Relaxed structures from a DFT study of the reaction Si-H + HBr → Si-Br + H2 of one molecule with one Si-H bond in hydrogenated amorphous silicon, with 10% H (modelled as H12Si108)

They can include metastable forms, forms that only their symmetry keeps from distorting, and reference structures, such as a clean host or a free molecule. Many lattices were held, and may come from another functional. Learned potentials proposed many of the starting structures, and made any amorphous part.

A cell of the film with the gas or its products, at a minimum along the reaction's path (1 Br, 13 H and 108 Si atoms), relaxed in r2SCAN+rVV10:
122
Lattice="12.8895 0.1706 -0.2173 0.1676 13.565 -0.2378 -0.2162 -0.2357 13.3633" pbc="T T T"
H 11.996 3.533 -0.255
Si 12.397 2.1 -0.16
Si 4.031 8.98 0.118
Si 11.527 10.68 0.18
Si 4.801 13.243 0.165
Si 6.187 6.159 0.351
H 10.958 7 0.421
Si 8.435 5.287 0.523
H 0.44 7.045 0.597
Si 9.518 7.338 0.579
Si 0.907 11.096 0.677
H 11.285 13.495 1.019
Si 3.172 3.384 1.204
H 1.859 4.103 1.218
Si 7.241 9.927 1.171
Si 8.568 13.333 1.196
Si 6.572 12.138 1.307
Si 5.717 8.182 1.505
Si 7.146 1.832 1.709
Si 12.005 1.003 1.831
Si 4.798 4.968 1.798
Si 2.791 10.038 1.827
Si 3.189 13.396 1.884
Br 0.151 7.43 2.004
Si 0.962 12.876 2.145
Si 9.12 9.034 2.24
Si 8.215 3.791 2.32
Si 10.897 10.557 2.497
H 10.769 6.421 2.908
Si 3.389 1.873 2.997
Si 9.683 12.597 3.141
H 12.804 4.639 3.207
Si 3.625 6.215 3.335
Si 3.908 11.665 3.258
Si 2.563 8.231 3.375
Si 6.455 4.754 3.496
Si 6.029 12.59 3.516
Si 5.62 1.441 3.574
Si 10.722 1.053 3.744
Si 4.984 8.174 3.778
Si 9.395 2.898 4.124
Si 10.507 6.715 4.346
Si 8.672 8.165 4.369
Si 12.43 10.392 4.367
Si 0.69 12.294 4.444
Si 6.724 6.882 4.595
Si 7.991 12.022 4.699
Si 0.442 4.614 4.818
Si 2.753 4.732 5.011
Si 2.748 2.326 5.214
Si 5.942 3.206 5.175
Si 1.127 8.432 5.23
Si 2.856 12.034 5.278
Si 12.182 0.705 5.45
Si 10.121 4.689 5.398
Si 12.535 6.839 5.463
Si 7.927 2.196 5.813
Si 8.645 10.054 5.826
Si 0.519 2.56 5.965
H 11.27 4.219 6.234
Si 10.956 10.715 6.172
Si 7.586 0.055 6.629
Si 3.385 0.496 6.665
Si 6.775 6.314 6.851
Si 3.344 10.427 6.904
Si 11.389 12.956 6.871
Si 2.787 8.124 7.015
Si 5.318 4.505 7.124
Si 3.268 5.659 7.098
Si 8.822 5.255 7.185
Si 5.468 -0.03 7.673
Si 12.099 7.315 7.771
Si 8.363 3.125 7.873
Si 12.132 9.663 7.887
Si 7.389 10.091 7.88
Si 5.29 11.27 8.033
Si 9.435 13.353 8.031
Si 1.302 10.706 8.18
Si 0.826 2.904 8.281
Si 0.366 12.793 8.542
Si 1.936 0.857 8.629
Si 6.666 7.944 8.555
Si 10.176 6.279 8.733
Si 6.3 3.352 8.932
Si 2.144 4.724 9.029
Si 9.78 1.891 9.192
Si 8.964 11.334 9.251
Si 2.589 8.011 9.414
Si 11.877 2.98 9.575
Si 0.805 6.543 9.61
Si 5.515 1.222 9.666
Si 8.275 6.955 9.9
Si 11.126 10.477 9.864
Si 4.867 7.636 10.067
Si 2.208 10.13 10.213
Si 4.351 11.024 10.196
Si 12.34 12.495 10.428
Si 7.21 4.888 10.461
Si 3.296 1.015 10.595
Si 10.889 4.944 10.559
H 12.551 2.211 10.673
Si 3.35 4.583 11.184
Si 12.268 6.788 11.273
Si 8.096 11.88 11.346
Si 6.973 0.533 11.414
Si 8.992 1.781 11.356
Si 5.325 5.792 11.431
Si 5.107 9.38 11.588
Si 3.43 12.61 11.557
Si 11.038 8.904 11.664
Si 8.958 4.101 11.82
Si 8.833 8.124 11.855
Si 1.331 11.555 11.887
Si 10.827 0.418 11.954
H 2.382 5.351 12.039
Si 7.29 9.834 12.229
Si 3.64 2.562 12.358
H 0.229 6.298 12.714
Si 9.861 12.335 12.873
H 2.854 7.679 13.033
Si 5.605 1.406 13.143
H 0.745 1.575 13.096

A cell of the film with the gas or its products, at a minimum along the reaction's path (1 Br, 13 H and 108 Si atoms), relaxed in r2SCAN+rVV10:
122
Lattice="12.8895 0.1706 -0.2173 0.1676 13.565 -0.2378 -0.2162 -0.2357 13.3633" pbc="T T T"
H 11.964 3.548 -0.167
Si 12.362 2.116 -0.095
Si 4.016 9.04 0.124
Si 11.493 10.721 0.214
Si 4.77 13.298 0.193
Br 0.631 6.617 0.253
Si 6.201 6.217 0.38
Si 8.463 5.355 0.575
H 10.995 7.215 0.663
Si 9.525 7.427 0.676
Si 0.87 11.136 0.7
H 11.247 13.487 1.075
Si 3.173 3.409 1.226
Si 7.202 9.994 1.209
Si 8.542 13.376 1.233
H 1.851 4.099 1.259
Si 6.534 12.198 1.338
Si 5.689 8.238 1.518
Si 7.124 1.876 1.744
Si 4.792 5.008 1.802
Si 2.734 10.055 1.835
Si 11.959 1.008 1.876
Si 3.158 13.435 1.911
Si 0.936 12.905 2.184
Si 8.181 3.844 2.35
Si 9.056 9.112 2.304
Si 10.867 10.596 2.536
Si 3.379 1.907 3.024
H 10.968 6.678 2.971
Si 9.652 12.64 3.182
H 12.795 4.781 3.262
Si 3.543 6.225 3.302
Si 3.866 11.692 3.277
Si 2.504 8.264 3.405
Si 6.419 4.805 3.531
Si 5.601 1.477 3.614
Si 5.991 12.624 3.551
Si 10.687 1.096 3.789
Si 4.907 8.211 3.768
Si 9.362 2.948 4.145
Si 10.517 6.82 4.39
Si 8.621 8.217 4.416
Si 12.405 10.432 4.406
Si 0.663 12.335 4.483
Si 6.657 6.932 4.637
Si 7.957 12.066 4.733
Si 0.424 4.693 4.884
Si 2.74 4.78 5.046
Si 2.723 2.373 5.235
Si 5.91 3.256 5.212
Si 1.085 8.472 5.266
Si 2.832 12.079 5.307
Si 10.098 4.763 5.377
Si 12.157 0.753 5.488
Si 12.512 6.892 5.585
Si 7.901 2.252 5.837
Si 8.617 10.106 5.872
Si 0.497 2.613 5.995
H 11.25 4.285 6.206
Si 10.935 10.752 6.216
Si 7.565 0.11 6.652
Si 3.362 0.546 6.691
Si 6.769 6.369 6.897
Si 3.321 10.478 6.938
Si 11.369 12.998 6.91
Si 3.259 5.718 7.128
Si 2.765 8.173 7.052
Si 5.309 4.563 7.169
Si 8.837 5.328 7.205
Si 5.449 0.028 7.698
Si 8.347 3.195 7.883
Si 12.116 7.369 7.888
Si 12.12 9.715 7.937
Si 7.367 10.15 7.922
Si 5.268 11.328 8.063
Si 9.409 13.407 8.056
Si 1.288 10.763 8.222
Si 0.812 2.963 8.317
Si 6.667 8.001 8.602
Si 0.346 12.848 8.582
Si 1.916 0.914 8.659
Si 10.182 6.331 8.793
Si 6.298 3.412 8.971
Si 2.15 4.78 9.069
Si 9.745 1.949 9.204
Si 8.94 11.395 9.285
Si 2.593 8.06 9.459
Si 11.84 3.015 9.588
Si 5.506 1.275 9.695
Si 0.825 6.587 9.73
Si 8.286 7.018 9.946
Si 11.099 10.537 9.899
Si 4.874 7.702 10.114
Si 2.203 10.183 10.25
Si 4.34 11.093 10.227
Si 7.251 4.94 10.486
Si 12.318 12.546 10.465
Si 3.284 1.079 10.622
Si 10.899 4.985 10.62
H 12.471 2.181 10.663
Si 3.43 4.646 11.189
Si 6.959 0.582 11.447
Si 8.979 1.832 11.379
Si 12.262 6.845 11.397
Si 8.079 11.934 11.381
Si 5.384 5.852 11.45
Si 5.107 9.458 11.619
Si 3.402 12.672 11.584
H 0.893 3.492 11.727
Si 11.014 8.964 11.697
Si 8.971 4.149 11.871
Si 8.826 8.171 11.922
Si 1.309 11.604 11.918
Si 10.802 0.46 11.991
H 2.528 5.488 12.033
H 0.805 4.061 12.203
Si 7.285 9.891 12.27
Si 3.653 2.627 12.379
Si 9.836 12.383 12.911
H 2.894 7.724 12.995
Si 5.59 1.449 13.175
H 0.712 1.569 13.183

A cell of the film after the reaction, with the volatile product taken out (1 Br, 11 H and 108 Si atoms), relaxed in r2SCAN+rVV10:
120
Lattice="12.8895 0.1706 -0.2173 0.1676 13.565 -0.2378 -0.2162 -0.2357 13.3633" pbc="T T T"
H 11.985 3.581 -0.215
Si 12.384 2.149 -0.125
Si 4.009 9.037 0.123
Br 0.618 6.533 0.244
Si 11.495 10.723 0.213
Si 4.775 13.294 0.191
Si 6.191 6.214 0.38
Si 8.457 5.36 0.576
H 10.994 7.215 0.667
Si 9.524 7.429 0.678
Si 0.87 11.142 0.698
H 11.264 13.537 1.053
Si 3.17 3.402 1.227
Si 7.199 9.993 1.208
Si 8.547 13.38 1.228
H 1.847 4.087 1.27
Si 6.54 12.198 1.338
Si 5.683 8.238 1.517
Si 7.122 1.877 1.74
Si 4.787 5.005 1.805
Si 2.73 10.055 1.835
Si 11.985 1.047 1.862
Si 3.168 13.43 1.913
Si 0.94 12.917 2.177
Si 8.177 3.845 2.349
Si 9.055 9.115 2.303
Si 10.866 10.598 2.534
Si 3.386 1.903 3.026
H 10.971 6.683 2.97
Si 9.661 12.646 3.176
H 12.798 4.79 3.262
Si 3.543 6.225 3.307
Si 3.873 11.687 3.278
Si 2.501 8.263 3.406
Si 6.417 4.805 3.532
Si 5.607 1.476 3.617
Si 5.999 12.624 3.552
Si 10.698 1.105 3.773
Si 4.905 8.211 3.769
Si 9.363 2.947 4.142
Si 10.515 6.823 4.387
Si 8.62 8.219 4.415
Si 12.405 10.434 4.403
Si 0.664 12.337 4.475
Si 6.655 6.935 4.637
Si 7.968 12.072 4.734
Si 0.424 4.698 4.885
Si 2.74 4.778 5.047
Si 2.724 2.372 5.234
Si 5.919 3.254 5.215
Si 1.082 8.47 5.267
Si 2.833 12.077 5.303
Si 10.097 4.765 5.373
Si 12.156 0.754 5.481
Si 12.506 6.893 5.589
Si 7.912 2.253 5.845
Si 8.619 10.108 5.872
Si 0.496 2.612 5.989
H 11.248 4.286 6.202
Si 10.935 10.753 6.214
Si 7.571 0.111 6.659
Si 3.365 0.544 6.689
Si 6.764 6.366 6.896
Si 3.321 10.475 6.935
Si 11.369 13 6.904
Si 3.262 5.714 7.128
Si 2.762 8.171 7.053
Si 5.31 4.555 7.169
Si 8.834 5.328 7.201
Si 5.451 0.024 7.697
Si 8.366 3.194 7.893
Si 12.106 7.372 7.891
Si 12.119 9.718 7.937
Si 7.368 10.147 7.923
Si 5.268 11.325 8.06
Si 9.417 13.412 8.065
Si 1.288 10.761 8.219
Si 0.811 2.959 8.308
Si 6.661 7.996 8.604
Si 0.347 12.846 8.574
Si 1.918 0.91 8.654
Si 10.168 6.333 8.794
Si 6.305 3.404 8.969
Si 2.139 4.775 9.058
Si 9.768 1.952 9.225
Si 8.943 11.394 9.286
Si 2.585 8.055 9.46
Si 11.871 3.034 9.615
Si 5.508 1.271 9.693
Si 0.817 6.581 9.727
Si 11.101 10.536 9.902
Si 8.269 7.009 9.957
Si 4.864 7.692 10.113
Si 2.2 10.179 10.248
Si 4.34 11.081 10.223
Si 7.22 4.936 10.502
Si 12.32 12.55 10.459
Si 3.285 1.063 10.616
Si 10.891 4.995 10.618
H 12.55 2.254 10.702
Si 3.376 4.617 11.189
Si 6.96 0.581 11.446
Si 8.978 1.835 11.39
Si 12.263 6.831 11.401
Si 8.084 11.933 11.382
Si 5.335 5.839 11.46
Si 5.107 9.449 11.618
Si 3.408 12.661 11.582
Si 11.02 8.959 11.699
Si 8.96 4.153 11.871
Si 8.828 8.171 11.923
Si 1.309 11.604 11.914
Si 10.812 0.471 11.988
H 2.419 5.392 12.036
Si 7.285 9.889 12.27
Si 3.636 2.606 12.377
Si 9.844 12.389 12.908
H 2.886 7.719 12.998
H 0.732 1.616 13.132
Si 5.588 1.449 13.171

A cell of the film with the gas or its products, at a minimum along the reaction's path (1 Br, 13 H and 108 Si atoms), relaxed in r2SCAN+rVV10:
122
Lattice="12.8895 0.1706 -0.2173 0.1676 13.565 -0.2378 -0.2162 -0.2357 13.3633" pbc="T T T"
H 11.964 3.531 -0.224
Si 12.366 2.099 -0.134
Si 3.998 8.978 0.149
Si 11.496 10.674 0.203
Si 4.771 13.24 0.194
Si 6.155 6.155 0.378
Si 8.404 5.283 0.546
H 10.928 7 0.471
Si 9.485 7.336 0.605
Si 0.878 11.092 0.707
H 11.258 13.488 1.047
Si 3.139 3.381 1.234
H 1.826 4.097 1.25
Si 7.209 9.924 1.198
Si 8.539 13.33 1.223
Si 6.542 12.135 1.336
Si 5.686 8.178 1.531
Si 7.113 1.827 1.735
Si 4.764 4.968 1.826
Si 11.978 0.998 1.856
Br 0.206 7.477 1.895
Si 2.761 10.032 1.864
Si 3.161 13.393 1.914
Si 0.935 12.871 2.177
Si 8.177 3.789 2.34
Si 9.091 9.035 2.264
H 12.016 7.115 2.543
Si 10.871 10.557 2.524
Si 3.36 1.87 3.026
H 10.839 6.489 2.982
Si 9.653 12.594 3.169
H 12.775 4.68 3.253
Si 3.876 11.664 3.292
Si 3.593 6.215 3.367
Si 2.536 8.235 3.438
Si 6.423 4.751 3.522
Si 5.999 12.587 3.545
Si 5.59 1.438 3.603
Si 10.695 1.048 3.769
Si 4.958 8.175 3.805
Si 9.359 2.888 4.136
Si 10.49 6.743 4.44
Si 8.637 8.171 4.392
Si 12.398 10.39 4.399
Si 0.66 12.291 4.475
Si 6.693 6.877 4.624
Si 7.962 12.022 4.728
Si 0.421 4.623 4.866
Si 2.734 4.732 5.049
Si 2.721 2.324 5.243
Si 5.914 3.205 5.204
Si 1.098 8.437 5.282
Si 2.825 12.03 5.312
Si 10.092 4.676 5.406
Si 12.15 0.704 5.479
Si 12.528 6.839 5.543
Si 7.9 2.194 5.838
Si 8.617 10.056 5.859
Si 0.492 2.557 5.995
H 11.238 4.209 6.247
Si 10.929 10.714 6.206
Si 7.559 0.053 6.658
Si 3.355 0.494 6.697
Si 6.745 6.316 6.879
Si 3.317 10.426 6.941
Si 11.361 12.955 6.904
Si 3.242 5.661 7.137
Si 2.753 8.125 7.064
Si 5.291 4.505 7.154
Si 8.798 5.266 7.196
Si 5.44 -0.029 7.701
Si 12.075 7.318 7.833
Si 8.345 3.131 7.891
Si 12.104 9.666 7.924
Si 7.361 10.089 7.914
Si 5.263 11.271 8.066
Si 9.406 13.352 8.062
Si 1.275 10.707 8.216
Si 0.796 2.904 8.312
Si 6.636 7.942 8.587
Si 0.338 12.793 8.576
Si 1.906 0.858 8.659
Si 10.145 6.275 8.756
Si 6.281 3.353 8.956
Si 2.111 4.726 9.061
Si 9.752 1.891 9.218
Si 8.939 11.331 9.284
Si 2.554 8.003 9.459
Si 11.846 2.981 9.604
Si 5.49 1.223 9.693
Si 0.769 6.535 9.672
Si 8.248 6.95 9.929
Si 11.099 10.471 9.905
Si 4.836 7.634 10.1
Si 2.181 10.128 10.249
Si 4.324 11.022 10.228
Si 7.183 4.886 10.491
Si 12.31 12.493 10.461
Si 3.27 1.016 10.623
Si 10.863 4.949 10.58
H 12.521 2.211 10.7
Si 3.318 4.582 11.214
Si 6.944 0.531 11.443
Si 8.961 1.78 11.381
Si 12.262 6.749 11.353
Si 8.066 11.877 11.376
Si 5.295 5.787 11.458
Si 5.08 9.377 11.621
Si 3.402 12.61 11.585
Si 11.03 8.882 11.697
Si 8.934 4.1 11.843
Si 8.816 8.124 11.88
Si 1.303 11.555 11.92
Si 10.795 0.417 11.982
H 2.355 5.352 12.071
Si 7.266 9.829 12.257
Si 3.611 2.562 12.389
H 0.157 6.211 12.777
Si 9.832 12.331 12.901
H 0.714 1.574 13.121
H 2.82 7.679 13.064
Si 5.574 1.402 13.171

A cell of the film with the gas or its products, at a minimum along the reaction's path (1 Br, 13 H and 108 Si atoms), relaxed in r2SCAN+rVV10:
122
Lattice="12.8895 0.1706 -0.2173 0.1676 13.565 -0.2378 -0.2162 -0.2357 13.3633" pbc="T T T"
H 11.97 3.53 -0.211
Si 12.371 2.098 -0.116
Si 3.991 8.981 0.158
Si 11.497 10.666 0.217
Si 4.767 13.252 0.208
Si 6.172 6.165 0.394
H 10.919 7.095 0.514
Si 8.426 5.28 0.563
Si 9.43 7.375 0.642
Si 0.872 11.09 0.725
H 12.011 7.177 1.126
H 11.254 13.491 1.064
Si 3.147 3.386 1.247
Si 7.199 9.946 1.208
Si 8.541 13.334 1.239
H 1.831 4.092 1.258
Si 6.536 12.153 1.349
Si 5.687 8.193 1.536
Si 7.115 1.834 1.748
Si 4.766 4.983 1.84
Si 11.975 1 1.874
Br 0.489 6.952 1.938
Si 2.755 10.038 1.873
Si 3.155 13.405 1.926
Si 0.931 12.872 2.192
Si 9.061 9.063 2.305
Si 8.18 3.793 2.362
Si 10.872 10.549 2.539
H 10.768 6.482 2.927
Si 3.362 1.878 3.042
Si 9.657 12.596 3.185
H 12.732 4.57 3.282
Si 3.875 11.676 3.298
Si 3.581 6.228 3.377
Si 6.42 4.758 3.54
Si 2.593 8.297 3.499
Si 5.591 1.443 3.617
Si 5.999 12.594 3.56
Si 10.696 1.055 3.789
Si 4.973 8.182 3.81
Si 9.362 2.895 4.161
Si 10.487 6.738 4.368
Si 8.635 8.169 4.423
Si 12.401 10.383 4.414
Si 0.658 12.288 4.49
Si 6.689 6.879 4.653
Si 7.962 12.023 4.742
Si 0.399 4.595 4.873
Si 2.714 4.734 5.05
Si 5.912 3.208 5.22
Si 2.718 2.326 5.26
Si 1.095 8.431 5.297
Si 2.826 12.031 5.323
Si 10.08 4.706 5.41
Si 12.153 0.703 5.497
Si 12.508 6.834 5.5
Si 7.898 2.197 5.855
Si 8.615 10.058 5.878
Si 0.493 2.553 6.029
H 11.233 4.239 6.243
Si 10.928 10.714 6.219
Si 7.558 0.055 6.671
Si 3.356 0.495 6.711
Si 6.734 6.314 6.905
Si 11.362 12.954 6.918
Si 3.313 10.425 6.953
Si 3.229 5.658 7.141
Si 2.747 8.124 7.081
Si 5.279 4.503 7.168
Si 8.788 5.262 7.209
Si 5.44 -0.031 7.715
Si 12.069 7.308 7.805
Si 8.338 3.132 7.91
Si 12.103 9.657 7.931
Si 7.358 10.091 7.931
Si 5.259 11.27 8.079
Si 9.405 13.353 8.074
Si 1.272 10.704 8.229
Si 0.802 2.896 8.339
Si 6.634 7.944 8.608
Si 0.338 12.791 8.591
Si 1.911 0.852 8.679
Si 10.141 6.278 8.758
Si 6.273 3.352 8.972
Si 2.112 4.726 9.075
Si 9.75 1.892 9.232
Si 8.938 11.334 9.296
Si 2.554 8.002 9.474
Si 11.845 2.978 9.618
Si 5.489 1.221 9.708
Si 0.761 6.537 9.652
Si 8.248 6.948 9.944
Si 11.097 10.471 9.91
Si 4.836 7.637 10.12
Si 4.319 11.024 10.241
Si 2.177 10.127 10.262
Si 7.18 4.884 10.507
Si 12.311 12.489 10.474
Si 3.272 1.013 10.642
Si 10.862 4.951 10.579
H 12.51 2.211 10.724
Si 3.317 4.589 11.231
Si 12.259 6.757 11.331
Si 8.967 1.78 11.398
Si 8.07 11.883 11.389
Si 6.947 0.535 11.457
Si 5.298 5.79 11.478
Si 5.078 9.383 11.636
Si 3.399 12.609 11.604
Si 11.031 8.883 11.7
Si 8.941 4.102 11.851
Si 8.815 8.134 11.891
Si 1.302 11.55 11.936
Si 10.801 0.415 11.998
H 2.351 5.356 12.088
Si 7.264 9.839 12.268
Si 3.615 2.567 12.401
H 0.165 6.23 12.75
Si 9.834 12.332 12.918
H 0.719 1.569 13.141
H 2.827 7.674 13.068
Si 5.577 1.41 13.182

A cell of the film with the gas or its products, at a minimum along the reaction's path (1 Br, 13 H and 108 Si atoms), relaxed in r2SCAN+rVV10:
122
Lattice="12.8895 0.1706 -0.2173 0.1676 13.565 -0.2378 -0.2162 -0.2357 13.3633" pbc="T T T"
Si 12.47 2.058 -0.195
Si 3.968 9.018 0.124
Si 11.481 10.721 0.195
Si 4.771 13.27 0.193
H 10.889 7.083 0.266
Si 6.138 6.196 0.366
Si 8.385 5.343 0.538
Si 9.463 7.403 0.535
Si 0.859 11.132 0.688
H 11.261 13.549 1.026
Si 3.124 3.392 1.226
H 1.803 4.095 1.232
Si 7.193 9.968 1.184
Si 8.538 13.38 1.212
Si 6.543 12.179 1.337
Si 5.661 8.225 1.499
H 11.359 4.758 1.599
Si 7.087 1.859 1.719
H 11.062 4.082 1.712
Si 12.004 1.044 1.829
Si 4.736 4.998 1.803
Si 2.707 10.041 1.851
Si 3.158 13.417 1.911
Si 9.1 9.098 2.21
Si 0.932 12.894 2.179
Si 8.12 3.832 2.304
Si 10.872 10.622 2.522
Br 12.02 7.231 2.61
Si 3.347 1.895 3.031
Si 9.666 12.664 3.154
Si 3.525 6.218 3.332
Si 3.863 11.679 3.281
Si 2.479 8.249 3.44
H 12.728 4.634 3.46
Si 6.384 4.788 3.507
Si 5.992 12.616 3.545
Si 5.579 1.468 3.603
Si 10.714 1.126 3.74
Si 4.91 8.196 3.757
Si 9.327 2.938 4.072
Si 8.654 8.221 4.33
Si 12.397 10.432 4.406
Si 10.632 6.916 4.463
Si 0.659 12.333 4.482
Si 6.687 6.918 4.585
Si 7.977 12.085 4.716
Si 0.43 4.658 5.028
Si 2.745 4.769 5.083
Si 5.909 3.244 5.202
Si 10.113 4.778 5.222
Si 2.723 2.361 5.254
Si 1.08 8.459 5.322
Si 2.829 12.068 5.309
Si 12.145 0.757 5.477
Si 7.917 2.257 5.813
Si 12.56 6.873 5.763
Si 8.621 10.105 5.828
H 11.259 4.245 6.027
Si 0.517 2.575 6.077
Si 10.929 10.743 6.213
Si 7.578 0.117 6.646
Si 3.369 0.53 6.697
Si 6.794 6.363 6.844
Si 3.326 10.468 6.942
Si 11.363 12.993 6.895
Si 8.898 5.367 7.106
Si 2.759 8.169 7.083
Si 5.333 4.563 7.154
Si 3.278 5.715 7.162
Si 5.46 0.02 7.688
Si 8.417 3.226 7.832
Si 12.109 9.72 7.948
Si 7.374 10.137 7.892
Si 12.121 7.384 8.007
Si 5.279 11.321 8.052
Si 9.418 13.416 8.056
Si 1.28 10.754 8.21
Si 0.837 2.933 8.373
Si 6.648 7.986 8.553
Si 0.345 12.839 8.566
Si 1.936 0.883 8.676
Si 10.172 6.312 8.788
Si 6.352 3.411 8.93
Si 2.133 4.778 9.09
Si 9.774 1.963 9.201
Si 8.943 11.389 9.272
Si 2.574 8.051 9.479
Si 11.872 3.024 9.639
Si 5.527 1.283 9.671
Si 0.82 6.576 9.817
Si 8.248 6.995 9.9
Si 11.098 10.53 9.912
Si 4.858 7.68 10.088
Si 2.188 10.183 10.241
Si 4.333 11.073 10.209
Si 12.314 12.537 10.448
Si 7.21 4.934 10.49
Si 3.307 1.053 10.618
Si 10.893 4.995 10.628
H 12.53 2.226 10.725
Si 3.341 4.621 11.226
Si 6.957 0.587 11.433
Si 8.975 1.838 11.365
Si 5.312 5.83 11.442
Si 8.06 11.934 11.36
Si 12.271 6.804 11.475
Si 5.067 9.428 11.606
Si 3.417 12.649 11.581
Si 11.002 8.933 11.697
Si 8.773 8.196 11.833
Si 8.949 4.148 11.858
Si 1.308 11.607 11.91
Si 10.798 0.454 11.959
H 2.389 5.391 12.097
Si 7.242 9.899 12.242
Si 3.616 2.596 12.384
Si 9.826 12.381 12.888
H 12.007 3.277 13.011
H 0.058 6.331 12.993
H 2.815 7.707 13.02
H 0.797 1.366 13.063
Si 5.566 1.432 13.157

A cell of the film after the reaction, with the volatile product taken out (1 Br, 11 H and 108 Si atoms), relaxed in r2SCAN+rVV10:
120
Lattice="12.8895 0.1706 -0.2173 0.1676 13.565 -0.2378 -0.2162 -0.2357 13.3633" pbc="T T T"
H 11.979 3.58 -0.186
Si 12.379 2.147 -0.112
Si 3.978 9.016 0.134
H 10.907 7.129 0.239
Si 11.489 10.724 0.204
Si 4.785 13.275 0.207
Si 6.167 6.197 0.378
Si 8.425 5.345 0.542
Si 9.48 7.416 0.53
Si 0.869 11.129 0.7
H 11.268 13.524 1.052
Si 3.142 3.4 1.241
Si 7.203 9.97 1.195
Si 8.547 13.379 1.231
H 1.831 4.119 1.254
Si 6.553 12.18 1.352
Si 5.674 8.224 1.508
Si 7.108 1.865 1.732
Si 4.768 4.993 1.813
Si 11.995 1.027 1.865
Si 2.72 10.04 1.861
Si 3.169 13.42 1.922
Si 9.109 9.092 2.218
Si 0.944 12.895 2.188
Si 8.167 3.832 2.313
Si 10.88 10.614 2.53
Br 11.983 7.114 2.596
Si 3.358 1.898 3.045
Si 9.669 12.65 3.174
Si 3.545 6.209 3.338
Si 3.872 11.68 3.292
Si 2.495 8.241 3.443
H 12.71 4.578 3.464
Si 6.421 4.788 3.513
Si 5.592 1.473 3.613
Si 6 12.618 3.559
Si 10.717 1.103 3.776
Si 4.92 8.191 3.766
Si 9.351 2.931 4.094
Si 8.666 8.215 4.34
Si 12.405 10.421 4.413
Si 10.633 6.892 4.473
Si 0.667 12.324 4.49
Si 6.697 6.919 4.595
Si 7.979 12.075 4.733
Si 0.427 4.636 5.024
Si 2.743 4.762 5.084
Si 5.925 3.25 5.206
Si 2.729 2.357 5.268
Si 10.12 4.766 5.262
Si 1.087 8.447 5.319
Si 2.836 12.066 5.32
Si 12.159 0.744 5.5
Si 7.923 2.254 5.825
Si 12.566 6.862 5.758
Si 8.632 10.097 5.842
Si 0.524 2.567 6.097
H 11.26 4.239 6.082
Si 10.94 10.739 6.223
Si 7.584 0.114 6.657
Si 3.376 0.528 6.71
Si 6.793 6.365 6.854
Si 11.373 12.986 6.915
Si 3.331 10.466 6.952
Si 8.89 5.364 7.127
Si 2.761 8.167 7.089
Si 5.332 4.564 7.155
Si 3.274 5.713 7.163
Si 5.466 0.018 7.701
Si 8.414 3.221 7.848
Si 7.382 10.136 7.905
Si 12.129 7.382 8.005
Si 12.118 9.721 7.96
Si 5.285 11.319 8.062
Si 9.425 13.415 8.067
Si 1.286 10.756 8.223
Si 0.844 2.931 8.392
Si 6.647 7.988 8.562
Si 0.352 12.841 8.588
Si 1.944 0.882 8.691
Si 10.175 6.321 8.792
Si 6.346 3.412 8.936
Si 2.14 4.779 9.102
Si 9.781 1.962 9.211
Si 8.95 11.392 9.285
Si 2.578 8.051 9.487
Si 5.527 1.284 9.682
Si 11.875 3.031 9.653
Si 0.823 6.576 9.822
Si 8.251 7.001 9.904
Si 11.109 10.544 9.925
Si 4.862 7.682 10.1
Si 4.337 11.074 10.219
Si 2.194 10.183 10.252
Si 7.211 4.939 10.491
Si 12.327 12.555 10.476
Si 3.312 1.053 10.634
Si 10.894 5.004 10.629
H 12.521 2.247 10.757
Si 3.35 4.625 11.239
Si 6.961 0.593 11.441
Si 8.977 1.841 11.372
Si 8.068 11.942 11.372
Si 5.322 5.833 11.458
Si 12.273 6.81 11.479
Si 5.073 9.431 11.617
Si 3.429 12.65 11.596
Si 11.006 8.94 11.702
Si 8.773 8.208 11.833
Si 8.953 4.152 11.852
Si 1.322 11.608 11.926
Si 10.806 0.477 11.991
H 2.394 5.394 12.107
Si 7.246 9.909 12.253
Si 3.625 2.599 12.398
Si 9.833 12.389 12.902
H 0.064 6.336 12.994
H 2.825 7.706 13.03
H 0.725 1.618 13.134
Si 5.58 1.438 13.172
